Calculated properties

SrAg2Si2 (I4/mmm) (r2SCAN structure) was studied in r2SCAN + Boltzmann transport with a constant relaxation time (remark: this method missed its lab check on Hall coefficients for a constant mean free path; a component's sign depends on the scattering that is assumed), where its weak-field ordinary Hall coefficient at 295 K with the magnetic field along the a axis equals -0.905 ×10⁻¹⁰ m³/C, its low-field ordinary Hall coefficient RH at 295 K for B ∥ c equals -0.325 ×10⁻¹⁰ m³/C and its direction-averaged ordinary low-field Hall coefficient RH at 295 K (negative for electrons) equals -0.712 ×10⁻¹⁰ m³/C. cubic rhenium(VI) oxide (Pm-3m) (r2SCAN structure) was studied in HSE06 + Boltzmann transport with a constant relaxation time (remark: the same calculation in r2SCAN missed its lab check on Hall coefficients for a constant mean free path), where its low-field ordinary Hall constant at 295 K (positive if hole-like) equals -2.51 ×10⁻¹⁰ m³/C. Within r2SCAN + spin-orbit coupling + Boltzmann transport with a constant mean free path, Ca2Pd2Ag (Immm) (r2SCAN structure, axes a < b < c) (remark: the same calculation in r2SCAN missed its lab check) is found to have a weak-field ordinary Hall coefficient at 295 K with the magnetic field along the a axis of -2.94 ×10⁻¹⁰ m³/C, a low-field Hall coefficient R0 for H ∥ b at T = 295 K of -4.60 ×10⁻¹⁰ m³/C, a low-field ordinary Hall coefficient RH at 295 K for B ∥ c of -2.00 ×10⁻¹⁰ m³/C and a direction-averaged ordinary low-field Hall coefficient RH at 295 K (negative for electrons) of -3.18 ×10⁻¹⁰ m³/C. NaZn4Sb3 (P63/mmc) (r2SCAN structure) was studied in PBEsol + Boltzmann transport with a constant mean free path (remark: the same calculation in r2SCAN missed its lab check; its Fermi surface is small, so slight doping could change this greatly; it has a gap, or nearly one, in some functional, so may be no metal; the mean Hall coefficient's sign depends on the scattering that is assumed; may not be converged; so anisotropic that a polycrystal's value can lie far from the mean), where its weak-field ordinary Hall coefficient at 295 K with the magnetic field along the a axis equals 114 ×10⁻¹⁰ m³/C, its low-field ordinary Hall coefficient RH at 295 K for B ∥ c equals 215 ×10⁻¹⁰ m³/C and its direction-averaged ordinary low-field Hall coefficient RH at 295 K (negative for electrons) equals 148 ×10⁻¹⁰ m³/C. Within r2SCAN + spin-orbit coupling + Boltzmann transport with a constant relaxation time, ScRu6P4 (P-6m2) (r2SCAN structure) (remark: the same calculation in r2SCAN missed its lab check on Hall coefficients for a constant mean free path; a component's sign depends on the scattering that is assumed; so anisotropic that a polycrystal's value can lie far from the mean) is found to have a weak-field ordinary Hall coefficient at 295 K with the magnetic field along the a axis of -0.730 ×10⁻¹⁰ m³/C, a low-field ordinary Hall coefficient RH at 295 K for B ∥ c of 4.57 ×10⁻¹⁰ m³/C and a direction-averaged ordinary low-field Hall coefficient RH at 295 K (negative for electrons) of 1.03 ×10⁻¹⁰ m³/C. Nb3AsTe3 (P63/m) (r2SCAN structure) was studied in LAK + Boltzmann transport with a constant relaxation time (remark: the same calculation in r2SCAN missed its lab check on Hall coefficients for a constant mean free path; so anisotropic that a polycrystal's value can lie far from the mean), where its weak-field ordinary Hall coefficient at 295 K with the magnetic field along the a axis equals -23.1 ×10⁻¹⁰ m³/C, its low-field ordinary Hall coefficient RH at 295 K for B ∥ c equals -25.9 ×10⁻¹⁰ m³/C and its direction-averaged ordinary low-field Hall coefficient RH at 295 K (negative for electrons) equals -24.0 ×10⁻¹⁰ m³/C. Within r2SCAN + Boltzmann transport with a constant relaxation time, Zr2Be17 (R-3m) (r2SCAN structure) (remark: this method missed its lab check on Hall coefficients for a constant mean free path) is found to have a weak-field ordinary Hall coefficient at 295 K with the magnetic field along the a axis of 1.82 ×10⁻¹⁰ m³/C, a low-field ordinary Hall coefficient RH at 295 K for B ∥ c of 1.20 ×10⁻¹⁰ m³/C and a direction-averaged ordinary low-field Hall coefficient RH at 295 K (negative for electrons) of 1.62 ×10⁻¹⁰ m³/C. Within r2SCAN + spin-orbit coupling + Boltzmann transport with a constant relaxation time, Li3Pb (Fm-3m) (r2SCAN structure) (remark: the same calculation in r2SCAN missed its lab check on Hall coefficients for a constant mean free path) is found to have a low-field ordinary Hall constant at 295 K (positive if hole-like) of 1.38 ×10⁻¹⁰ m³/C.